Calculated properties

At the PBE+D3(BJ) level, an atomically thin sheet of In$_2$SeS [R3m, No. 160] (3 layers) (remark: doubtful) shows an ionization energy of 5.93 eV.